Calculations on a Ge dangling bond (backed by three Ge) with added H near the interface of GeO2 on Ge(001) (0.8 Å into the Ge from interface 1) with HSE06 (remark: one site in one model; shallow levels aren't counted; a lower structure may be missing) yield a stable charge across the gap of Ge of 0.00 e.